Computed values

With PBEsol, we obtain for Au2Ag9Mn (P4/mmm) (in the MnPd9Au2 lattice) a net spin moment of 0.33 Bohr magnetons per atom. With r²SCAN, we obtain for Ti2CoS4 (C2/m) (at 4 GPa) a density of electronic states g(E) within roughly 0.2 eV on either side of the Fermi level of 0.565 states/eV per atom. With PBEsol, we obtain for Mg2Sb2O7 (P-1) a volume per atom of 12.3 Å3/atom. With PET-OMAD-S (machine-learned potential), we obtain for PbPd2Sc2 (P4/mbm) ((110) in-plane biaxial strain of -1.5%) an energy relative to the unstrained structure of 3.706 meV per atom and a mean in-plane stress σ_∥ (positive = tensile) of -2.114 GPa. With PBEsol, we obtain for PtNiCr6 (Pm-3) a volume per atom of 11.7 Å3/atom. With PBEsol, we obtain for Bi2Mn2Ra (I4/mmm) (remark: not the ground state) a net spin moment of 1.62 Bohr magnetons per atom. With MACE-MPA-0 (machine-learned potential), we obtain for Mn2CaO3 (Cmmm) a volume per atom of 13.6 Å3/atom. Calculations on Al5Ni3PtCo (I4mm) with r²SCAN yield a volume per atom of 12.2 Å3/atom.